formula & space group & system & theory & remark & result \\
\hline
monoclinic zirconium oxide & - & Mg-Ta pair (Mg_Zr–Ta_Zr), charge -1, atom: O with 1 Ta at 1.99 Å, 1 Zr at 2.06 Å and 1 Mg at 2.12 Å, 2.0 Å from the defect & DFT-r2SCAN & - & net Bader charge on O in the ground state -1.27 e; Bader charge difference Δq of O (defective minus pristine crystal) 0.03 e \\
OH-terminated m-HfO2(-111) (terminal OH: 2.3 nm⁻², bridging OH: 2.3 nm⁻²) & - & surface O atom (bonded to Hf, and to Mo of the adsorbate; accepting an H bond from O; 0.3 Å above the adsorbate-free surface's top heavy atom; one of 2 alike) beside the adsorbed product of the step O-H* + O-MoO2Cl* → (O)2MoO2* + HCl (earlier: MoO2Cl2 binds at O-H and loses Cl as HCl), coverage 0.76 per nm² & r2SCAN on r2SCAN+rVV10 geometries & the product may have lower forms & O Bader charge (ground state) -1.12 e; Bader charge of O with the core hole (hole charge included) -0.70 e; max–min spread in initial-state O 1s chemical shifts among like atoms 0.21 eV \\
alpha-aluminium oxide & R-3c & C-Hf pair (C_O–Hf_Al), charge +1 & DFT-r2SCAN & - & O Bader charge (one atom, 2.1 Å from the defect center) -1.56 e; Al Bader charge (one atom, 2.1 Å from the defect center) 2.48 e; Al Bader charge (one atom, 2.2 Å from the defect center) 2.47 e; O Bader charge (one atom, 2.2 Å from the defect center) -1.54 e; O Bader charge (one atom, 2.3 Å from the defect center) -1.62 e; O Bader charge (one atom, 2.4 Å from the defect center) -1.56 e \\
α-cristobalite SiO2(101) with 4.9 single silanols per nm² & - & O atom (in C3H7O2V; bonded to V) of the adsorbed product of the step O-VO(OiPr)2* + H → O-VO(OiPr)* + iPrOH (earlier: VO(OiPr)3 binds at O-H and loses OiPr as iPrOH), coverage 0.61 per nm² & r2SCAN on r2SCAN+rVV10 geometries & the product may have lower forms & O Bader charge (ground state) -0.82 e; Bader charge of O with the core hole (hole charge included) -0.49 e; local spin magnetic moment on O in the ground state -0.11 μB; local spin moment of O in the presence of the core hole -0.03 μB; Bader electrons gained by the adsorbate upon core-hole creation (overestimates the charge transfer) 0.30 \\
ordered Hf0.5Zr0.5O2 & Pc & Ta-vacancy pair (Ta_Hf–V_Zr), polar orthorhombic phase, Hf and Zr in alternate (001) planes, charge -3, atom: O with 1 Ta at 1.83 Å and 1 Hf at 2.09 Å, 1.8 Å from the defect & DFT-r2SCAN & - & net Bader charge on O in the ground state -1.15 e; Bader charge difference Δq of O (defective minus pristine crystal) 0.17 e \\
hydroxyl-covered hexagonal La2O3(0001) bearing 10.0 OH groups per square nanometer & - & surface O atom (bonded to 2 La, and to Hf of the adsorbate; 0.2 Å below the adsorbate-free surface's top heavy atom) beside the adsorbed product of the step O-Hf(NMe2)3* + H2O → O-Hf(NMe2)2(OH)* + HNMe2 (earlier: Hf(NMe2)4 binds at O-H and loses NMe2 as HNMe2), coverage 0.83 per nm² & r2SCAN on r2SCAN+rVV10 geometries & one of several forms of this termination; the surface is metastable, as it has a lower form; the product may have lower forms & O Bader charge (ground state) -1.32 e \\